First-principles data

ωB97X-D3(BJ) gives the transition state of the gas-phase oxygen transfer Rh(C2H4)2(acac) + N2O → RhO(C2H4)2(acac) + N2 (singlet path; acac: acetylacetonate) (remark: spin-contaminated) a d(N–O) of the breaking bond of 1.59 Å, a bond order (Mayer) of the N–O bond undergoing cleavage of 0.64, a r_Rh–O (forming bond) of 2.12 Å and a Mayer bond order of the forming Rh-O bond of 0.65.